DFT results

## lone aluminum adatom at an A step on Al(111) whose edge has titanium in every second site
transition-state theory on PBEsol results
remark: the same calculation in r2SCAN+rVV10 missed its lab check on barriers; the added element's arrangement is assumed
per-path rate constant for hopping along the foot of the step at 25 °C: 71 s⁻¹
per-path rate constant for hopping along the foot of the step at 100 °C: 11000 s⁻¹
per-path rate constant for hopping along the foot of the step at 250 °C: 3.6e+06 s⁻¹
per-path rate constant for hopping along the foot of the step at 400 °C: 8.9e+07 s⁻¹

## Mo monomer at an A step (square microfacet) on Re(0001)
transition-state theory on r2SCAN+rVV10 results
remark: this method missed its lab check on barriers
per-path rate constant for hopping along the foot of the step at 25 °C: 1.4 s⁻¹
per-path rate constant for hopping along the foot of the step at 100 °C: 420 s⁻¹
per-path rate constant for hopping along the foot of the step at 250 °C: 280000 s⁻¹
per-path rate constant for hopping along the foot of the step at 400 °C: 1e+07 s⁻¹